First-principles data

monoclinic BaFe$_2$I$_8$ (C2/m) was studied in r2SCAN+U+rVV10, where its Fe spin moment magnitude (with SOC) equals 3.80 μB.

Within hybrid DFT (HSE06), monoclinic Ba$_2$CeThP$_4$ (P2/m) is found to have a computed E$_g$^dir of 0.89 eV, a computed E$_g$^SOC of 0.81 eV and a computed min. direct gap (incl. SOC) of 0.83 eV.

Within DFT (r2SCAN), tetragonal Zr$_3$Co$_2$Au (P4/mmm) is found to have a d ln M/d ln V of 1.28 and a K of 136 GPa.

Within r2SCAN+rVV10, monoclinic RbTl$_2$BSe$_3$ (P2$_1$/m) is found to have an n-type DOS effective mass of 1.0 m_e, a N$_c$ at 300 K of 2.6e+19 cm⁻³, an energy separation to the next conduction band of 0.39 eV, a hole eff. mass of 0.66 m_e, an effective hole mass for density of states calculations of 0.98 m_e and a N$_V$ (300 K) of 2.4e+19 cm⁻³.

Within DFT (r2SCAN), rhombohedral ScAu$_4$Zn$_2$Al (R$\bar{3}$m) is found to have a nearest-neighbour bond length d(Au–Al) of 2.61 Å, a nearest-neighbour bond length d(Au–Zn) of 2.65 Å and a nearest-neighbour bond length d(Sc–Au) of 2.87 Å.

W4Mo5 (I4/mmm) was studied in DFT (r2SCAN), where its d$_{NN}$(Mo–Mo) equals 2.73 Å and its nearest-neighbour bond length d(W–Mo) equals 2.73 Å.

orthorhombic NiPt$_3$ (Pmmm) was studied in DFT (r2SCAN), where its computed E$_g$^SOC equals 0.00 eV.

Within r2SCAN+U+rVV10 shifted to the HSE06 gap, rhombohedral MnZrCl$_6$ (R$\bar{3}$) is found to have a refractive index at 589 nm (E ⊥ c) of 2.04 and a c-axis refractive index at 589 nm of 2.06.

Within r2SCAN+rVV10, Cs4RuO4 (C2/m) is found to have a stiffness matrix element C$_{44}$ of 9.0 GPa, a stiffness matrix element C$_{55}$ of 14.4 GPa, a stiffness matrix element C$_{66}$ of 10.5 GPa, a stiffness matrix element C$_{15}$ of 5.5 GPa, a stiffness matrix element C$_{25}$ of 2.1 GPa and a stiffness matrix element C$_{35}$ of 10.1 GPa.

tetragonal TaNb$_4$Ir$_5$ (P4/mmm) was studied in DFT (r2SCAN), where its ε$_2$ at 3 eV excluding the intraband (Drude) term equals 27 and its ε$_2$ at 5 eV excluding the intraband (Drude) term equals 14.

Within DFT (r2SCAN), orthorhombic YAuZn$_2$Al (Imm2) is found to have an electric field gradient V$_{zz}$ at Y of 5.29 ×10²¹ V/m², an asymmetry parameter of the electric field gradient at Y of 0.06, an electric field gradient V$_{zz}$ at Al of -0.99 ×10²¹ V/m², an asymmetry parameter of the electric field gradient at Al of 0.51, a modulus of the aluminum nuclear quadrupole coupling e²Qq/h of 3.52 MHz and a highest nuclear quadrupole resonance frequency of aluminum of 1.01 MHz.

Within DFT (r2SCAN), V5CrRu2 (I4/mmm) is found to have an optical reflectivity R at 450 nm of 60 %, an optical reflectivity R at 550 nm of 59 %, an optical reflectivity R at 633 nm of 58 % and an optical reflectivity R at 650 nm of 58 %.